First-principles data

We ran r²SCAN+rVV10 on an F atom (bonded to B) of intact adsorbed BF3 on MgO(100) (clean surface) (0.71 nm⁻² coverage) and found that its F–B bond length is 1.38 Å and its height h above the top non-H atom of the adsorbate-free slab is 2.3 Å.